Simulation summary

## ZnNiV2Ti2 [I-4m2]
BEEF-vdW results
remark: doubtful: the cell and its end members may not have kept one structure
mixing enthalpy with respect to P4/mmm Ti4NiZn and P4/mmm V4NiZn: 77.21 meV atom⁻¹